orthorhombic TaCoAl [Imma, orthorhombic] was studied in DFT-r2SCAN, where its root-mean-square Fermi velocity equals 3.27 10⁵ m/s, its plasma frequency along a equals 3.48 eV, its plasma frequency along b equals 3.29 eV and its plasma frequency along c equals 3.38 eV.
Within DFT-r2SCAN, CoAl [P213] is found to have a root-mean-square Fermi velocity of 1.75 10⁵ m/s, a plasma frequency along a of 1.91 eV, a plasma frequency along b of 1.91 eV and a plasma frequency along c of 1.91 eV.
orthorhombic SrCu2Si [Cmcm, orthorhombic] was studied in DFT-r2SCAN, where its root-mean-square Fermi velocity equals 6.44 10⁵ m/s, its plasma frequency along a equals 4.45 eV, its plasma frequency along b equals 5.37 eV and its plasma frequency along c equals 5.27 eV.
AcAl4 [P-6m2] was studied in DFT-r2SCAN, where its root-mean-square Fermi velocity equals 7.49 10⁵ m/s, its plasma frequency along a equals 4.86 eV, its plasma frequency along b equals 4.86 eV and its plasma frequency along c equals 4.86 eV.
Within DFT-r2SCAN, tetragonal Co3BeAl2 [P4/mmm, tetragonal] is found to have a root-mean-square Fermi velocity of 5.60 10⁵ m/s, a plasma frequency along a of 4.84 eV, a plasma frequency along b of 4.84 eV and a plasma frequency along c of 3.78 eV.
Within DFT-r2SCAN, Ta3Co2Si [Fd-3m] is found to have a root-mean-square Fermi velocity of 1.53 10⁵ m/s, a plasma frequency along a of 1.77 eV, a plasma frequency along b of 1.77 eV and a plasma frequency along c of 1.77 eV.
hexagonal BaRu2Al9 [P6/mmm, hexagonal] was studied in DFT-r2SCAN, where its root-mean-square Fermi velocity equals 4.99 10⁵ m/s, its plasma frequency along a equals 3.07 eV, its plasma frequency along b equals 3.07 eV and its plasma frequency along c equals 4.56 eV.
HfNi4Cu [F-43m] was studied in DFT-r2SCAN, where its root-mean-square Fermi velocity equals 3.51 10⁵ m/s, its plasma frequency along a equals 3.94 eV, its plasma frequency along b equals 3.94 eV and its plasma frequency along c equals 3.94 eV.
tetragonal FeCo2Al4 [I4/mmm, tetragonal] was studied in DFT-r2SCAN, where its root-mean-square Fermi velocity equals 4.60 10⁵ m/s, its plasma frequency along a equals 3.19 eV, its plasma frequency along b equals 3.19 eV and its plasma frequency along c equals 2.81 eV.
Within DFT-r2SCAN, HfCoGe [Pnma] is found to have a root-mean-square Fermi velocity of 2.09 10⁵ m/s, a plasma frequency along a of 1.64 eV, a plasma frequency along b of 1.69 eV and a plasma frequency along c of 1.95 eV.
Within DFT-r2SCAN, cubic LaNiSi [P2_13, cubic] is found to have a root-mean-square Fermi velocity of 1.95 10⁵ m/s, a plasma frequency along a of 2.15 eV, a plasma frequency along b of 2.15 eV and a plasma frequency along c of 2.15 eV.
trigonal Fe2Co3Ga [P-3m1, trigonal] was studied in DFT-r2SCAN, where its root-mean-square Fermi velocity equals 8.06 10⁵ m/s, its plasma frequency along a equals 5.62 eV, its plasma frequency along b equals 5.62 eV and its plasma frequency along c equals 4.85 eV.